According to PET-OMat-S (machine-learned potential), PdNbS2 in R-3m has a lowest optical phonon at the zone centre (negative if imaginary) of 75.62 cm⁻¹. At the DFT (LDA) level, XeF2 (xenon(II) fluoride) in I4/mmm shows a volume of 18.3 Å³/atom. At the TM level, PtAuScMg in P4mm shows a resistivity times mean free path, ρλ (in the basal plane) of 10.44 10⁻¹⁶ Ω m² and a resistivity times mean free path, ρλ (along c) of 8.265 10⁻¹⁶ Ω m². According to optB88-vdW, InGa5NPBi4 in Pmm2 (remark: doubtful: it includes the strain energy of another functional's geometry) has a formation energy of 0.00 eV/atom. At the DFT-PBEsol level, In3Al3P5Bi in P3m1 shows a density of states within about 0.4 eV of the Fermi level of 0.164 states/eV per atom, an elastic constant C11 of 93.79 GPa, an elastic constant C12 of 45.81 GPa, an elastic constant C13 of 47.25 GPa, an elastic constant C33 of 108.9 GPa and an elastic constant C44 of -3.63 GPa. At the DFT-r2SCAN level, Ga4NAs2P in P3m1 shows a formation energy of -0.27 eV/atom. According to DFT-r2SCAN, CsFrAt2 in P4/mmm has a volume of 53.9 Å³/atom. At the DFT (LDA) level, spinel zinc gallium oxide in Fd-3m shows a formation energy of -2.16 eV/atom. According to PET-OMat-S (machine-learned potential), Mo2V3 in R-3m has a volume of 14.3 Å³/atom. At the DFT-PBEsol level, ScGe in Cmcm (+4.5% shear strain between [001] and [100]) shows a density of states within about 0.2 eV of the Fermi level of 0.505 states/eV per atom, a mean Fermi velocity of 4.429 10⁵ m/s, an energy relative to the unstrained cell of 12.93 meV/atom and a shear stress of 4.987 GPa. At the DFT-r2SCAN level, Nb2NaRbO6 in Pm (remark: doubtful: the cell's symmetry or starting geometry may have kept it from a lower structure) shows a mean electronic relative permittivity of 4.833. At the DFT-r2SCAN level, Pb4CaSe3S2 in Cm shows a density of 6.993 g/cm³, a mean distance to the nearest neighbour of 2.942 Å, a lattice constant a of 13.53 Å, a lattice constant b of 6.065 Å, a lattice constant c of 9.572 Å and a β of the conventional cell of 135.0 °.